Simulation summary

Ru(0001)-(2×2) with 0.25 ML of O in hcp sites, N atom (in C8H20N2Si; bonded to 2 C and Si) of reacted SiH2(NEt2)2 (split into C8H20N2Si (on O and Ru) and 2 × H (on Ru)), θ = 0.57 nm⁻²
functional: r2SCAN on r2SCAN+rVV10 geometries
remark: other products may be lower
Q_Bader of N (ground state): -1.55 e
net Bader charge of the core-ionized nitrogen atom, core-hole charge included: -1.33 e
increase in the adsorbate's Bader electron population with the core hole (an overestimate of the charge transfer): 0.45

splitting of CH2C(C)CH2* into CH2CC* and CH2* on the Ni2Al3(10-11) surface with aluminum as the outermost layer
functional: harmonic transition-state theory on r2SCAN+rVV10//rev-vdW-DF2
remark: the same calculation in rev-vdW-DF2 missed its lab check on barriers
log10(kf/s⁻¹) at 200 °C: -2.9
log10(kf/s⁻¹) at 300 °C: 0.1
log10(kf/s⁻¹) at 400 °C: 2.2
log10(k_rev/s⁻¹) at 300 °C, per site at unit coverages: 2.3

CH2C* → CHC* + H* on Al/Cu-terminated θ-CuAl2(101)
functional: r2SCAN+rVV10//rev-vdW-DF2
remark: the same calculation in rev-vdW-DF2 missed its lab check; the surface itself rearranges
activation energy from the adsorbed reactant: 1.19 eV

reactant complex of the gas-phase protolysis WHCp2Cl + HCl → WCp2Cl2 + H2, spin multiplicity 1
functional: PW6B95-D3(BJ)//ωB97X-D3(BJ)
remark: not checked against measurements
enthalpy relative to the separated reactants at 298 K: -33.6 kJ mol⁻¹

Si3H8* → SiH3SiH2* + SiH3* on Br-precovered, Si-terminated NbSi2(10-12) (6.5 Br/nm²), slab cell with a surface area of 1.53 nm²
functional: harmonic transition-state theory on optB88-vdW//rev-vdW-DF2
remark: the same calculation in rev-vdW-DF2 missed its lab check on clean surfaces' barriers; the surface itself rearranges; the layer rearranges into a higher form than its reference, and a lower one may exist; an adsorbed state may be short-lived; only an estimate, as no saddle converged
log10(k_rev/s⁻¹) at 300 °C, per site at unit coverages: -10.4

gas-phase dissociation Co(CO)(NO)(NMe3) → Co(CO)(NMe3) + NO
functional: ωB97M-V//ωB97X-D3(BJ)
remark: not checked against measurements; spin-contaminated
bond dissociation energy at 0 K: 1.62 eV

aqueous [Zr(C4H4O6)(OH)(H2O)4]⁺, distorted pentagonal bipyramidal, singlet, ligand bound by 1 alcohol O and 1 carboxyl O, protonated at alcohol O and carboxyl O; ligand, in any protonation state: L-tartrate
functional: ωB97M-V/SMD//B3LYP-D4 with no outer waters
Wiberg bond index (WBI) of the Zr–O(alcohol) bond to the ligand: 0.78
Zr–ligand Wiberg bond order (carboxyl O donor): 0.50
Wiberg bond order of the Zr–hydroxide bond: 0.97
lowest Wiberg index between zirconium and an aqua ligand: 0.30
highest Wiberg bond index (WBI) between Zr and a coordinated water molecule: 0.34

zinc-blende GaAs, B-As pair (BGa–AsGa), charge 0, Cs symmetry, local vibrational mode: the highest of 3
functional: HSE06 at r2SCAN's lattice
harmonic wavenumber for a supercell of 64 lattice sites with single-k-point sampling: 563 cm-1